InGaZnO4 (P2/m), Ga on Zn's site next to interstitial O, Ga and Zn ordered in rows, charge 0, spin 1/2, about C1 symmetry, nucleus: In with 6 O at 2.15 to 2.23 Å, 3.49 Å from the atom with the most spin
functional: DD-PBE0 on HSE06 geometries
remark: this charge is never the stable one; the isotropic part lacks core polarization
isotropic part of the ¹¹⁵In hyperfine interaction: 2.63 MHz
¹¹⁵In anisotropic HF coupling A$_{aniso}$ (A∥ = A$_{iso}$ + 2A_aniso): 0.35 MHz

quartz (silica) (P3$_2$21, trigonal), ($\mathrm{Al_{Si}}$ + $\mathrm{As_{Si}}$) complex, charge +1, spin 1/2, about C1 symmetry, nucleus: Si with 4 O at 1.59 to 1.68 Å, 1.68 Å from the atom with the most spin
functional: hybrid DFT (HSE06)
remark: HSE06, which gave the structure, may spread the hole too far; the isotropic part lacks core polarization
²⁹Si a$_{iso}$: 28.4 MHz
²⁹Si dipolar hyperfine coupling T (A∥ = a$_{iso}$ + 2T): -0.77 MHz